With HSE06, we obtain for a Pb$_4$SnS$_5$(110) slab (I4/m) (film thickness 19.7 Å) a theoretical lowest direct bandgap of 0.894 eV. Calculations on Zr$_\text{Sc}$ (site 2 of 3) in Sc$_3$In$_2$AlN$_6$ (Pmm2) (1 in every 12 substituted) with WC yield a theoretical maximum gap around the Fermi energy of 1.138 eV and a theoretical E$_{LUMO}$ − E$_{HOMO}$ of 0.000 eV.